According to r2SCAN+rVV10 on rescaled rev-vdW-DF2 geometries, Al substituting for one Mo atom 0.7 Å beneath the stepped Mo(321) surface (remark: the same calculation in rev-vdW-DF2 missed its lab check on pure metals) has a substitution energy (Al taken from solid Al, Mo returned to solid Mo) of -1.36 eV and a segregation energy (from the like site 4.0 Å deep, negative if this site is favored) of -0.80 eV.
At the BEEF-vdW on rescaled rev-vdW-DF2 geometries level, the NiSi(111) slab with one As atom substituted at the Ni site 4.0 Å below its Ni/Si-terminated surface (lattice constants ordered b < a < c) (remark: the same calculation in rev-vdW-DF2 missed its lab check on pure metals; metastable, as a structure with a displaced host atom lies over 1 eV lower) shows a substitution energy (As taken from gaseous AsH3 minus 3/2 H2, Ni returned to ferromagnetic solid Ni) of 2.53 eV.